First-principles data

According to DFT-PBEsol, BaSnTi2O6 (Pmm2) (remark: doubtful) has a hole mass (harmonic mean over directions) of 0.942 m_e. According to PET-OMat-S (machine-learned potential), tetragonal BaYMn2O5 (P4/mmm) (remark: not the ground state; without LO-TO splitting) has a top optical phonon of 532 cm⁻¹. According to DFT-PBEsol, tetragonal ZrVN2 (P4/mmm) has a volume of 10.4 Å³ per atom. According to DFT (LDA), trigonal In2CS (P3m1) has a volume of 20.0 Å³ per atom. At the DFT-PBEsol level, rhombohedral Hg2SeTe (R3m) shows a volume of 31.8 Å³ per atom. According to DFT-PBEsol, glaserite-type K3NaSe2O8 (P-3m1) (+1.5% uniaxial deformation along [1-100]) has a theoretical band gap of 3.80 eV. At the DFT-PBEsol level, rhombohedral La5ScO9 (R3) shows a theoretical band gap of 3.77 eV. At the DFT-PBEsol level, cubic AuZn2 (Fm-3m) (fixed AuAl2 cell) shows a mean distance to the nearest neighbour of 2.599 Å and a mean distance from the Zn site to its 4 nearest neighbours of 2.599 Å.